Simulation summary

- orthorhombic Cl1 F2 Pu1 (No. 63): r2SCAN+U ΔEf -3.6 eV atom⁻¹
- Ca2TaNbN4 (P2/m): r2SCAN computed energy gap 0.0 eV
- LaMg2Ga2 (P4/mmm): r2SCAN Ga 4p orbital occupancy per atom 2.7, barycentre of the filled part of the Ga 4p band referenced to the Fermi energy -2.01 eV
- monoclinic Au1 Se1 Sn4 Te2 (No. 10): r2SCAN+rVV10 interband ε2 at 3 eV 13, interband ε2 at 5 eV 3.9
- BiZnCrO5 (P21/c): HSE06 largest magnitude of the magnetisation integrated over one Cr-centred atomic sphere 0.78 Bohr magnetons
- monoclinic Bi1 Na2 Np1 Se4 (No. 10): r2SCAN+rVV10 Bi 6s orbital occupancy per atom 2.0, Bi 6s-band center vs. VBM (occupied states) -10.98 eV, Bi 6p orbital occupancy per atom 2.2, Np 6d orbital occupancy per atom 1.9, Np 5f orbital occupancy per atom 4.2, Np 5f-band center vs. VBM (occupied states) -0.56 eV
- trigonal Li1 O6 Rh1 Te1 (No. 163): r2SCAN magnitude of ms(Rh) with SOC 0.77 Bohr magnetons
- tetragonal Ag1 Ca1 F8 Zn2 (No. 119): r2SCAN electric field gradient (EFG) Vzz at silver nuclei -28.1 ×10²¹ V/m², (Vxx − Vyy)/Vzz at the Ag site 0.00, electric field gradient (EFG) Vzz at calcium nuclei 4.39 ×10²¹ V/m², (Vxx − Vyy)/Vzz at the Ca site 0.00, modulus of the calcium nuclear quadrupole coupling e²Qq/h 4.33 MHz, highest NQR transition frequency for Ca 0.928 MHz